formula & space group & method & result \\
\hline
AmAl$_{2}$Te$_{4}$ & P4/nbm, No. 125 & r2SCAN+rVV10 shifted to the HSE06 gap & refractive index at long wavelengths 2.72; electronic permittivity 7.37; refractive index at 589 nm 3.09; birefringence at long wavelengths 0.154; birefringence at 589 nm 0.164; onset of direct absorption at 1 per μm 1.64 eV \\
TaEuNa$_{5}$P$_{4}$ & Cc, No. 9 & r2SCAN shifted to the HSE06 gap & refractive index at long wavelengths 2.49; electronic permittivity 6.19; refractive index at 589 nm 2.59; birefringence at long wavelengths 0.229; birefringence at 589 nm 0.396; onset of direct absorption at 1 per μm 1.55 eV \\
U$_{2}$SrCs$_{2}$O$_{7}$ & I4/mmm, No. 139 & r2SCAN+U shifted to the HSE06 gap & refractive index at long wavelengths 1.93; electronic permittivity 3.71; refractive index at 589 nm 1.97; birefringence at long wavelengths 0.069; birefringence at 589 nm 0.070; Abbe number 34 \\
RuBiO$_{4}$ & Cmcm, No. 63 & r2SCAN shifted to the HSE06 gap & refractive index at long wavelengths 3.08; electronic permittivity 9.49; refractive index at 589 nm 3.97; birefringence at long wavelengths 0.378; birefringence at 589 nm 0.847; onset of direct absorption at 1 per μm 2.23 eV \\